DFT results

When a (0001) slab of titanium indium nitride Ti$_{2}$InN (P6$_{3}$/mmc, no. 194) is calculated with PET-MAD, the MLIP molecular adsorption energy of CO (MLIP-relaxed structures) is -3.10 eV.